Relaxed structures from a DFT study of interstitial H near the interface of Al2O3 on Al0.25Ga0.75N(0001)

They can include metastable forms and reference structures, such as a clean host or a free molecule. Learned potentials proposed many of the starting structures, and made any amorphous part.

A periodic cell (Al71Ga56H5N75O79, charge +1), relaxed in r2SCAN:
286
Lattice="11.4785 0 0 -0.4415 11.47 0 -0.3357 -0.4538 23.5157" pbc="T T T"
N 3.488 0.887 0.016
N 5.576 3.179 0.035
N 2.527 4.001 0.123
N 10.945 4.796 0.125
N 7.84 5.497 0.067
N 0.799 10.09 0.064
N 0.353 1.683 0.199
N 8.719 2.4 0.151
N 4.709 6.292 0.205
N 6.918 8.595 0.186
N 6.533 0.164 0.316
N 1.732 7.08 0.281
N 10.037 7.845 0.331
N 3.944 9.328 0.259
N 9.113 10.923 0.334
Al 5.173 1.459 0.726
Ga 2.178 2.18 0.723
Ga 7.346 3.721 0.687
Ga 10.471 3.004 0.752
Ga 4.32 4.464 0.766
Ga 1.218 5.254 0.81
Ga 9.565 6.002 0.815
Ga 6.537 6.765 0.781
Al 3.483 7.572 0.849
Ga 2.562 10.624 0.761
Ga 10.955 11.339 0.809
Al 8.28 0.721 0.881
Ga 0.352 8.352 0.854
Ga 8.663 9.094 0.903
Al 5.663 9.837 0.861
N 5.168 1.39 2.671
N 2.15 2.165 2.699
N 10.511 2.966 2.706
N 7.394 3.724 2.688
N 4.313 4.486 2.727
N 6.52 6.795 2.738
N 3.394 7.555 2.736
N 5.658 9.889 2.748
N 2.549 10.665 2.724
N 8.236 0.681 2.761
N 1.236 5.3 2.763
N 9.608 6.011 2.769
N 0.391 8.302 2.797
N 8.721 9.087 2.82
N 10.946 11.368 2.753
Al 6.499 0.181 3.338
Al 3.441 0.929 3.332
Ga 5.636 3.189 3.317
Ga 2.546 3.971 3.34
Ga 4.75 6.279 3.349
Ga 3.867 9.36 3.344
Ga 0.363 1.695 3.35
Ga 8.731 2.472 3.352
Ga 10.946 4.742 3.377
Ga 7.827 5.498 3.357
Al 1.68 7.04 3.376
Ga 10.066 7.803 3.382
Ga 6.948 8.576 3.404
Ga 0.806 10.111 3.395
Ga 9.159 10.889 3.389
N 6.521 0.171 5.241
N 3.406 0.889 5.252
N 0.313 1.716 5.312
N 8.784 2.469 5.315
N 5.646 3.207 5.279
N 2.545 3.967 5.297
N 10.927 4.697 5.342
N 7.811 5.537 5.314
N 4.797 6.306 5.311
N 1.665 7.027 5.279
N 10.035 7.831 5.339
N 3.842 9.379 5.298
N 0.826 10.118 5.347
N 9.171 10.831 5.345
N 6.989 8.554 5.359
Ga 11.387 -0.087 5.948
Ga 8.284 0.673 5.919
Ga 5.177 1.422 5.895
Ga 2.1 2.182 5.938
Al 10.504 2.949 5.943
Ga 7.416 3.725 5.912
Ga 4.321 4.498 5.885
Ga 1.223 5.241 5.94
Ga 9.606 6.015 5.914
Al 6.532 6.798 5.907
Ga 3.434 7.573 5.906
Ga 0.348 8.318 5.931
Al 8.733 9.079 5.925
Ga 5.635 9.861 5.909
Al 2.556 10.625 5.914
N 4.275 4.485 7.832
N 6.539 6.799 7.8
N 8.756 9.088 7.829
N 2.578 10.597 7.819
N -0.057 -0.058 7.912
N 8.29 0.695 7.883
N 5.167 1.434 7.851
N 2.064 2.213 7.924
N 10.502 2.894 7.861
N 7.444 3.69 7.871
N 1.255 5.206 7.924
N 9.621 6 7.866
N 3.442 7.611 7.865
N 0.355 8.303 7.897
N 5.59 9.865 7.863
Ga 5.634 3.224 8.43
Ga 4.766 6.286 8.408
Ga 6.964 8.609 8.438
Ga 6.508 0.181 8.496
Ga 3.406 0.911 8.5
Al 0.335 1.679 8.533
Al 8.751 2.436 8.457
Al 2.58 3.953 8.472
Ga 10.91 4.706 8.499
Ga 7.842 5.511 8.463
Ga 1.697 7.025 8.474
Ga 10.052 7.78 8.484
Al 3.864 9.366 8.463
Ga 0.817 10.102 8.498
Ga 9.197 10.877 8.491
N 8.778 2.451 10.345
N 4.776 6.266 10.334
N 5.609 3.257 10.371
N 2.661 3.96 10.391
N 7.815 5.526 10.42
N 6.947 8.688 10.381
N 3.861 9.397 10.366
N 9.22 10.871 10.444
N 6.468 0.192 10.463
N 3.381 0.871 10.478
N 0.308 1.665 10.493
N 10.878 4.68 10.483
N 1.709 6.997 10.47
N 10.067 7.745 10.462
N 0.861 10.052 10.483
Ga 7.408 3.7 10.908
Ga 1.238 5.167 10.888
Ga 5.136 1.501 11.021
Ga 2.095 2.203 11.048
Al 10.456 2.909 11.038
Al 4.393 4.546 10.977
Ga 6.509 6.855 10.959
Ga 3.513 7.582 10.967
Ga 0.361 8.258 10.954
Ga 8.75 9.105 10.999
Al 5.599 9.9 10.994
Ga 8.282 0.673 11.066
Al 2.569 10.588 11.103
Ga -0.065 -0.194 11.18
Ga 9.538 5.984 11.169
H 8.326 0.666 12.602
O 7.34 3.356 12.745
O 4.764 4.752 12.74
O 1.17 4.895 12.726
O 6.59 7.346 12.729
O 5.321 9.911 12.735
O 4.742 2.005 12.846
O 3.851 7.471 12.787
O 9.086 8.953 12.829
O 10.402 2.929 12.87
O 2.564 10.728 12.909
O 1.876 2.336 12.985
O 9.028 6.134 13.008
O -0.259 10.686 12.996
O 0.512 7.858 13.106
H 1.229 8.454 13.408
Al 0.523 3.438 13.65
Al 5.697 3.374 13.62
Al 8.144 7.649 13.562
Al 5.314 8.301 13.704
Al 8.752 2.85 13.75
Al 4.035 6.014 13.797
Al 0.912 6.211 13.846
Al 4.152 10.742 13.846
Al 3.336 2.147 13.987
Al 10.453 9.277 14.044
Al 1.121 11.178 14.185
O 8.662 1.292 14.638
O -0.384 5.351 14.599
O 2.466 6.11 14.672
O 5.529 0.411 14.836
O 4.144 3.529 14.835
Al 9.334 5.713 14.801
O 6.962 8.579 14.757
O 5.117 6.78 14.917
O 4.232 9.307 14.873
O 3.086 0.662 14.982
O 9.023 3.959 15.046
O 9.637 7.653 14.974
O 0.408 0.804 15.058
O 6.68 2.926 15.089
O 0.72 9.63 15.095
O 9.413 10.245 15.167
Al 10.131 0.492 15.291
O 0.853 3.344 15.389
Al 7.023 1.107 15.462
O 7.537 5.873 15.498
Al 7.948 9.569 15.887
Al 6.512 7.238 16.017
Al 7.498 4.155 16.177
Al -0.12 4.748 16.33
Al 4.502 0.759 16.378
Al 2.382 6.353 16.441
O 7.227 11.036 16.447
Al 0.55 1.94 16.572
Al 4.352 3.862 16.584
Al 4.034 9.042 16.572
O 2.516 8.111 16.707
O 10.301 1.311 16.802
O 9.747 5.714 16.801
O 0.744 6.17 16.816
Al 0.986 9.108 16.775
Al 9.654 7.494 16.913
O 7.982 8.166 16.976
O 6.13 1.376 17.059
O 3.792 2.273 17.126
O 5.931 4.445 17.218
O 5.312 7.952 17.224
O 3.27 5.109 17.302
O 10.798 8.809 17.296
O 3.952 10.67 17.308
O -0.193 3.428 17.552
O 8.49 3.729 17.66
Al 7.138 0.334 17.972
O 1.505 1.315 17.983
Al 9.601 2.413 17.975
O 1.564 9.808 18.354
Al 9.072 5.272 18.559
O 8.478 1.139 18.672
Al 3.272 2.245 18.822
O 9.723 7.136 18.854
Al 5.067 7.59 18.953
Al 10.268 9.223 18.984
Al 1.518 -0.081 19.102
Al 5.887 4.558 19.052
O 5.889 10.73 19.112
O 2.1 3.594 19.214
O 8.669 10.037 19.193
Al 4.077 10.577 19.234
O -0.638 10.933 19.187
Al 0.274 3.386 19.346
Al 2.925 5.222 19.255
O 4.646 5.927 19.304
O 1.678 6.565 19.337
O 3.736 8.736 19.251
O 3.392 0.533 19.469
O 10.559 2.079 19.487
O 4.785 3.199 19.518
O 10.638 4.863 19.476
Al 1.941 8.369 19.528
Al 9.844 0.406 19.569
O 7.523 5.138 19.57
Al -0.189 6.584 19.701
Al 7.101 9.623 19.732
O 6.496 8.026 19.804
O 0.116 8.435 19.95
O 1.579 -0.346 21.019
O 6.707 1.995 21.21
O 0.538 3.547 21.221
O 3.035 5.047 21.174
O 3.971 10.529 21.194
O 9.29 0.531 21.294
O 2.043 8.582 21.346
O 3.397 2.209 21.423
Al 5.222 2.853 21.423
O 5.785 4.679 21.416
O 8.927 3.772 21.469
Al 7.583 5.051 21.515
O 10.807 6.29 21.459
O 7.23 9.684 21.501
Al 3.173 0.381 21.557
O 8.011 6.847 21.603
O 4.817 7.561 21.592
O 10.012 9.199 21.614
Al 0.469 9.519 21.633
Al 10.582 4.469 21.735
Al 8.324 2.04 21.77
Al 2.231 3.561 21.758
Al 6.619 7.998 21.757
Al 4.463 5.815 21.855
Al 3.662 8.921 21.912
Al 9.619 7.463 22.021
Al 8.743 10.4 22.033
H 0.01 1.204 22.692
H 6.228 -0.309 22.806
H 1.362 6.647 22.776

A periodic cell (Al71Ga56H5N75O79, net moment 1 μB), relaxed in r2SCAN:
286
Lattice="11.4785 0 0 -0.4415 11.47 0 -0.3357 -0.4538 23.5157" pbc="T T T"
N 3.493 0.887 0.02
N 5.58 3.179 0.04
N 8.724 2.399 0.149
N 2.53 3.999 0.123
N 10.95 4.796 0.116
N 7.846 5.496 0.067
N 0.803 10.092 0.064
N 0.357 1.684 0.197
N 4.714 6.29 0.203
N 6.924 8.594 0.187
N 6.537 0.165 0.317
N 1.737 7.082 0.277
N 10.044 7.845 0.326
N 3.952 9.33 0.258
N 9.116 10.922 0.331
Al 5.176 1.46 0.729
Ga 2.182 2.179 0.724
Ga 10.475 3.007 0.748
Ga 7.35 3.72 0.687
Ga 4.324 4.465 0.766
Ga 1.221 5.255 0.804
Ga 9.572 6.001 0.81
Ga 6.541 6.764 0.78
Al 3.489 7.574 0.844
Ga 2.567 10.624 0.76
Ga 10.958 11.341 0.807
Al 8.284 0.721 0.88
Ga 0.357 8.354 0.851
Ga 8.669 9.092 0.9
Al 5.668 9.838 0.862
N 5.168 1.395 2.673
N 2.149 2.17 2.7
N 10.512 2.971 2.703
N 7.395 3.727 2.687
N 4.312 4.491 2.726
N 6.519 6.8 2.736
N 3.394 7.56 2.732
N 5.658 9.895 2.748
N 2.549 10.671 2.722
N 10.945 11.374 2.75
N 8.237 0.685 2.759
N 1.236 5.305 2.757
N 9.609 6.015 2.764
N 0.391 8.308 2.793
N 8.722 9.092 2.817
Al 6.499 0.186 3.34
Al 3.439 0.934 3.336
Ga 5.635 3.195 3.32
Ga 2.545 3.977 3.341
Ga 4.748 6.284 3.35
Ga 3.866 9.366 3.345
Ga 0.362 1.701 3.353
Ga 8.732 2.477 3.353
Ga 10.947 4.747 3.377
Ga 7.828 5.503 3.356
Al 1.679 7.046 3.373
Ga 10.066 7.808 3.38
Ga 6.948 8.58 3.404
Ga 0.805 10.117 3.394
Ga 9.16 10.894 3.39
N 6.516 0.181 5.24
N 3.401 0.899 5.253
N 0.309 1.725 5.312
N 8.78 2.478 5.313
N 5.641 3.216 5.279
N 2.54 3.978 5.295
N 10.924 4.706 5.338
N 7.806 5.545 5.311
N 4.79 6.315 5.308
N 1.661 7.037 5.271
N 10.029 7.84 5.332
N 3.834 9.389 5.296
N 0.822 10.13 5.341
N 9.167 10.841 5.343
N 6.983 8.563 5.355
Ga 8.28 0.683 5.924
Ga 5.171 1.432 5.902
Ga 2.094 2.194 5.945
Al 10.501 2.96 5.947
Ga 7.411 3.734 5.916
Ga 4.315 4.508 5.889
Ga 1.218 5.256 5.946
Ga 9.602 6.025 5.915
Al 6.525 6.806 5.906
Ga 3.425 7.583 5.91
Ga 0.343 8.329 5.931
Al 8.728 9.088 5.925
Ga 5.627 9.871 5.911
Al 2.547 10.635 5.922
Ga 11.384 -0.078 5.956
N 4.265 4.497 7.832
N 6.527 6.807 7.795
N 8.744 9.102 7.822
N 2.564 10.612 7.824
N -0.064 -0.045 7.915
N 8.28 0.71 7.884
N 5.156 1.448 7.853
N 2.054 2.233 7.925
N 10.495 2.908 7.86
N 7.436 3.701 7.871
N 1.248 5.229 7.921
N 9.613 6.011 7.858
N 3.429 7.627 7.862
N 0.342 8.32 7.88
N 5.577 9.879 7.86
Ga 5.625 3.239 8.438
Ga 4.751 6.301 8.412
Ga 6.951 8.619 8.432
Ga 6.497 0.194 8.502
Ga 3.391 0.927 8.511
Al 0.327 1.693 8.543
Al 8.747 2.451 8.464
Al 2.567 3.976 8.482
Ga 10.906 4.724 8.505
Ga 7.836 5.525 8.465
Ga 1.676 7.056 8.496
Ga 10.049 7.795 8.491
Al 3.85 9.38 8.469
Ga 0.802 10.102 8.525
Ga 9.189 10.889 8.494
N 4.755 6.282 10.333
N 8.777 2.468 10.35
N 5.602 3.273 10.376
N 2.645 3.992 10.395
N 7.807 5.539 10.415
N 10.044 7.763 10.435
N 6.919 8.696 10.367
N 3.845 9.415 10.368
N 9.207 10.884 10.442
N 6.455 0.205 10.466
N 3.362 0.898 10.484
N 0.299 1.685 10.497
N 10.876 4.704 10.479
N 1.687 7.041 10.465
N 0.842 10.057 10.49
Ga 7.404 3.717 10.917
Ga 1.231 5.221 10.905
Ga 6.491 6.862 10.95
Ga 5.121 1.517 11.03
Al 10.459 2.939 11.05
Al 4.38 4.564 10.986
Ga 3.483 7.597 10.981
Ga 8.725 9.105 10.97
Al 5.583 9.907 10.993
Ga 8.274 0.686 11.065
Ga 2.079 2.242 11.07
Ga 0.327 8.266 11.104
Al 2.546 10.604 11.104
Ga -0.068 -0.182 11.178
Ga 9.537 6.013 11.17
H 8.309 0.681 12.599
O 4.757 4.757 12.744
O 1.162 5.067 12.735
O 6.562 7.327 12.721
O 5.314 9.895 12.732
O 7.35 3.366 12.752
O 3.837 7.457 12.793
O 8.996 8.954 12.799
O 4.743 2.023 12.854
O 10.418 3.002 12.873
O 2.578 10.784 12.901
O 1.876 2.471 12.99
O 8.993 6.103 13.003
O 0.172 7.899 12.987
O -0.258 10.708 12.995
Al 8.115 7.621 13.548
Al 5.708 3.385 13.626
Al 0.516 3.632 13.678
Al 5.292 8.281 13.7
Al 8.777 2.856 13.75
Al 3.996 6.002 13.815
Al 0.85 6.451 13.847
Al 4.156 10.74 13.84
Al 10.482 9.176 13.87
Al 3.324 2.194 13.985
Al 1.157 11.172 14.169
O 8.708 1.28 14.617
O -0.349 5.359 14.611
O 2.439 6.085 14.694
O 5.567 0.385 14.819
O 4.167 3.552 14.846
Al 9.345 5.707 14.791
O 6.955 8.556 14.753
O 5.104 6.772 14.922
O 4.219 9.3 14.87
O 3.122 0.703 14.975
O 9.593 7.61 14.966
H 0.968 8.018 14.965
O 0.453 0.793 15.055
O 6.704 2.908 15.087
O 9.044 3.954 15.058
O 9.484 10.184 15.098
O 0.852 9.706 15.188
Al 10.18 0.439 15.253
Al 7.062 1.083 15.435
O 0.86 3.349 15.405
O 7.53 5.85 15.512
Al 8.007 9.538 15.833
Al 6.513 7.229 16.011
Al 7.514 4.137 16.183
Al -0.112 4.728 16.342
Al 4.528 0.753 16.353
O 7.289 11.011 16.41
Al 2.361 6.325 16.452
Al 0.563 1.921 16.552
Al 4.369 3.863 16.592
Al 4.039 9.023 16.566
O 10.32 1.265 16.781
O 9.752 5.702 16.814
O 2.543 8.073 16.798
Al 1.027 9.107 16.828
Al 9.661 7.483 16.903
O 6.165 1.337 17.038
O 0.761 6.084 16.958
O 8 8.17 16.975
O 3.828 2.265 17.127
O 5.949 4.424 17.231
O 5.327 7.949 17.229
O 3.293 5.102 17.319
O 10.829 8.78 17.302
O 3.959 10.659 17.299
O -0.208 3.393 17.554
O 8.504 3.702 17.667
Al 7.174 0.287 17.934
O 1.524 1.313 17.988
Al 9.623 2.378 17.953
O 1.596 9.808 18.399
Al 9.087 5.251 18.557
O 8.496 1.107 18.656
Al 3.271 2.232 18.805
O 9.738 7.128 18.866
Al 5.079 7.581 18.951
Al 10.28 9.194 18.985
Al 1.527 -0.081 19.114
Al 5.899 4.547 19.055
O 5.907 10.707 19.09
O 2.107 3.582 19.217
O 8.686 10.017 19.207
Al 4.089 10.572 19.221
O -0.624 10.912 19.188
Al 0.28 3.362 19.339
Al 2.939 5.21 19.253
O 4.662 5.92 19.319
O 3.762 8.731 19.286
O 1.708 6.558 19.389
O 3.406 0.53 19.477
O 10.568 2.053 19.487
O 4.79 3.194 19.525
O 10.648 4.843 19.492
Al 1.966 8.358 19.549
Al 9.854 0.384 19.566
O 7.537 5.126 19.574
Al -0.165 6.569 19.69
Al 7.112 9.603 19.725
O 6.509 8.007 19.809
O 0.133 8.424 19.96
O 1.585 -0.338 21.029
O 6.711 1.987 21.216
O 0.545 3.525 21.223
O 3.051 5.028 21.18
O 3.991 10.535 21.2
O 9.294 0.522 21.292
O 3.408 2.203 21.435
Al 5.225 2.849 21.416
O 5.799 4.672 21.421
O 2.055 8.592 21.362
O 8.933 3.762 21.471
Al 7.593 5.044 21.513
O 10.821 6.283 21.457
O 7.233 9.676 21.498
Al 3.187 0.379 21.556
O 8.022 6.84 21.607
O 4.828 7.557 21.603
O 10.021 9.194 21.616
Al 0.476 9.519 21.63
Al 10.591 4.462 21.715
Al 8.331 2.033 21.767
Al 2.238 3.55 21.757
Al 6.629 7.99 21.757
Al 4.473 5.809 21.85
Al 3.68 8.925 21.909
Al 9.633 7.455 22.013
Al 8.746 10.392 22.028
H 0.016 1.207 22.691
H 6.228 -0.306 22.806
H 1.365 6.649 22.772

A periodic cell (Al71Ga56H5N75O79, net moment 1 μB), relaxed in r2SCAN:
286
Lattice="11.4785 0 0 -0.4415 11.47 0 -0.3357 -0.4538 23.5157" pbc="T T T"
N 3.49 0.889 0.014
N 5.575 3.182 0.028
N 8.717 2.401 0.145
N 2.525 4.003 0.124
N 10.946 4.799 0.113
N 7.839 5.498 0.056
N 0.798 10.096 0.056
N 0.353 1.686 0.192
N 4.709 6.294 0.193
N 6.916 8.598 0.18
N 6.532 0.168 0.312
N 1.733 7.085 0.272
N 10.038 7.848 0.321
N 3.945 9.333 0.251
N 9.11 10.926 0.328
Al 5.172 1.462 0.727
Ga 2.177 2.181 0.727
Ga 10.471 3.008 0.748
Ga 7.346 3.723 0.687
Ga 4.32 4.468 0.766
Ga 1.217 5.259 0.808
Ga 9.566 6.004 0.809
Ga 6.536 6.767 0.779
Al 3.484 7.576 0.843
Ga 0.353 8.357 0.85
Ga 2.561 10.627 0.762
Ga 10.953 11.344 0.806
Al 8.279 0.723 0.881
Ga 8.663 9.095 0.9
Al 5.662 9.841 0.86
N 5.169 1.395 2.669
N 2.152 2.169 2.699
N 10.512 2.97 2.699
N 7.394 3.728 2.684
N 4.314 4.492 2.723
N 6.519 6.8 2.733
N 3.396 7.561 2.73
N 5.658 9.894 2.745
N 2.55 10.67 2.721
N 10.946 11.373 2.748
N 8.235 0.685 2.757
N 1.237 5.306 2.758
N 9.607 6.015 2.76
N 0.392 8.308 2.79
N 8.721 9.092 2.814
Al 6.5 0.185 3.34
Al 3.442 0.933 3.336
Ga 5.636 3.195 3.322
Ga 2.547 3.976 3.342
Ga 3.867 9.365 3.349
Ga 0.364 1.699 3.353
Ga 8.733 2.476 3.353
Ga 10.947 4.747 3.376
Ga 7.829 5.503 3.358
Ga 4.75 6.284 3.353
Al 1.681 7.047 3.374
Ga 10.066 7.808 3.38
Ga 6.949 8.581 3.406
Ga 0.806 10.117 3.396
Ga 9.16 10.893 3.392
N 6.522 0.176 5.242
N 3.41 0.894 5.255
N 0.317 1.721 5.312
N 8.787 2.473 5.313
N 5.648 3.211 5.283
N 2.55 3.975 5.296
N 10.929 4.703 5.337
N 7.813 5.543 5.314
N 4.798 6.314 5.314
N 1.668 7.036 5.274
N 10.036 7.837 5.332
N 3.842 9.386 5.304
N 0.829 10.127 5.343
N 9.173 10.836 5.345
N 6.991 8.56 5.359
Ga 8.287 0.677 5.925
Ga 5.18 1.426 5.905
Ga 2.103 2.19 5.943
Al 10.509 2.956 5.942
Ga 7.419 3.73 5.915
Ga 4.324 4.504 5.892
Ga 1.226 5.251 5.943
Ga 9.611 6.023 5.917
Al 6.533 6.805 5.908
Ga 3.431 7.58 5.917
Ga 0.348 8.327 5.932
Al 8.737 9.084 5.928
Ga 5.636 9.867 5.918
Al 2.554 10.632 5.924
Ga 11.391 -0.083 5.958
N 4.281 4.493 7.843
N 6.541 6.804 7.801
N 8.759 9.094 7.828
N 2.576 10.607 7.831
N -0.051 -0.053 7.92
N 8.289 0.699 7.889
N 5.17 1.439 7.864
N 2.069 2.226 7.93
N 10.508 2.9 7.855
N 7.449 3.694 7.875
N 1.26 5.219 7.924
N 9.629 6.008 7.865
N 3.437 7.623 7.882
N 0.35 8.317 7.886
N 5.593 9.873 7.875
Ga 5.64 3.228 8.438
Ga 4.769 6.297 8.406
Ga 6.973 8.614 8.44
Ga 6.511 0.188 8.516
Ga 3.404 0.921 8.517
Al 0.341 1.686 8.535
Al 8.763 2.439 8.453
Al 2.581 3.968 8.48
Ga 10.919 4.713 8.503
Ga 7.853 5.519 8.46
Ga 1.671 7.044 8.489
Ga 10.063 7.789 8.505
Al 3.863 9.383 8.466
Ga 0.815 10.095 8.534
Ga 9.203 10.88 8.496
N 8.798 2.452 10.34
N 4.778 6.289 10.35
N 5.623 3.261 10.388
N 2.672 3.983 10.4
N 7.827 5.527 10.417
N 6.952 8.683 10.384
N 3.864 9.41 10.384
N 9.227 10.873 10.448
N 6.471 0.193 10.501
N 3.381 0.888 10.506
N 0.317 1.678 10.489
N 10.891 4.687 10.486
N 1.686 7.022 10.481
N 10.07 7.751 10.462
N 0.864 10.044 10.509
Ga 7.436 3.703 10.889
Ga 1.244 5.191 10.901
Ga 3.48 7.585 10.875
Al 10.477 2.921 11.034
Al 4.403 4.56 10.972
Ga 6.529 6.855 10.954
Ga 8.762 9.1 11
Al 5.615 9.885 10.996
Ga 8.303 0.675 11.062
Ga 5.13 1.512 11.051
Ga 2.091 2.231 11.063
Ga 0.341 8.259 11.143
Al 2.557 10.602 11.124
Ga -0.049 -0.182 11.178
Ga 9.555 5.997 11.175
H 8.374 0.706 12.598
O 7.398 3.335 12.736
O 4.838 4.788 12.714
O 1.189 5 12.746
O 6.591 7.295 12.74
O 5.351 9.802 12.742
O 3.766 7.408 12.839
O 9.068 8.948 12.833
O 4.724 2.096 12.907
O 10.432 2.96 12.87
O 2.618 10.754 12.94
O 1.867 2.45 12.989
O 9.004 6.086 13.018
O -0.231 10.731 12.992
O 0.264 7.889 13.079
H 3.074 7.901 13.314
Al 5.783 3.412 13.546
Al 8.173 7.62 13.56
Al 8.815 2.819 13.723
Al 0.515 3.567 13.677
Al 0.797 6.36 13.81
Al 5.388 8.213 13.759
Al 4.206 10.665 13.815
Al 10.581 9.211 13.941
Al 3.299 2.286 14.014
Al 3.99 5.71 14.016
Al 1.582 -0.262 14.19
O 8.657 1.282 14.642
O -0.389 5.308 14.599
O 2.376 6.223 14.693
O 5.528 0.349 14.806
O 4.01 3.86 14.823
Al 9.308 5.672 14.812
O 6.964 8.524 14.776
O 5.102 6.714 14.93
O 4.213 9.223 14.85
O 0.405 0.832 15.038
O 3.067 0.812 15.015
O 8.982 3.914 15.048
O 9.598 7.581 14.995
O 6.562 2.926 15.097
O 0.776 9.706 15.138
O 9.471 10.186 15.12
Al 10.145 0.442 15.27
Al 7.013 1.073 15.427
O 0.888 3.365 15.411
O 7.512 5.825 15.521
Al 8.008 9.521 15.859
Al 6.52 7.2 16.054
Al 7.466 4.119 16.186
Al 4.484 0.77 16.337
Al -0.127 4.733 16.341
O 7.254 10.99 16.405
Al 0.549 1.931 16.547
Al 2.3 6.39 16.471
Al 4.337 3.948 16.607
Al 4.014 9.026 16.57
O 10.305 1.268 16.791
O 9.722 5.668 16.807
O 2.484 8.128 16.756
Al 0.979 9.17 16.789
O 0.681 6.163 16.889
Al 9.666 7.458 16.915
O 6.135 1.327 17.024
O 7.987 8.14 16.989
O 3.826 2.33 17.083
O 5.298 7.939 17.222
O 5.92 4.469 17.25
O 3.243 5.173 17.319
O 10.798 8.8 17.293
O 3.931 10.67 17.269
O -0.223 3.401 17.542
O 8.464 3.689 17.664
Al 7.152 0.283 17.926
O 1.523 1.33 17.97
Al 9.597 2.38 17.951
O 1.564 9.836 18.376
O 8.471 1.106 18.647
Al 9.066 5.24 18.554
Al 3.264 2.254 18.779
O 9.726 7.116 18.843
Al 5.056 7.589 18.956
Al 10.268 9.22 18.975
Al 1.514 -0.059 19.109
Al 5.881 4.559 19.089
O 5.884 10.704 19.077
O 2.092 3.602 19.187
O 3.731 8.743 19.242
O 8.667 10.025 19.189
Al 4.067 10.584 19.212
O -0.641 10.935 19.18
Al 0.265 3.37 19.335
Al 2.912 5.231 19.264
O 4.636 5.93 19.325
O 3.4 0.551 19.446
O 1.678 6.574 19.354
O 10.547 2.064 19.477
O 4.771 3.197 19.514
O 10.637 4.847 19.476
Al 1.934 8.38 19.524
Al 9.833 0.395 19.563
O 7.528 5.131 19.575
Al -0.19 6.577 19.685
Al 7.097 9.61 19.721
O 6.493 8.014 19.798
O 0.11 8.435 19.943
O 1.578 -0.327 21.015
O 6.704 1.998 21.202
O 0.539 3.533 21.21
O 3.027 5.04 21.175
O 3.968 10.539 21.178
O 9.278 0.527 21.284
O 2.04 8.601 21.339
O 3.394 2.21 21.428
Al 5.214 2.847 21.424
O 5.784 4.678 21.396
O 10.805 6.288 21.446
O 8.928 3.767 21.465
Al 7.586 5.051 21.519
O 7.223 9.683 21.489
Al 3.174 0.388 21.56
O 8.011 6.849 21.598
O 4.81 7.568 21.584
O 10.009 9.203 21.607
Al 0.464 9.53 21.628
Al 10.584 4.465 21.722
Al 8.32 2.04 21.767
Al 2.226 3.555 21.765
Al 4.458 5.817 21.843
Al 6.616 7.997 21.756
Al 3.661 8.932 21.907
Al 9.622 7.463 22.013
Al 8.735 10.399 22.029
H 0.014 1.208 22.685
H 6.226 -0.303 22.802
H 1.362 6.65 22.767
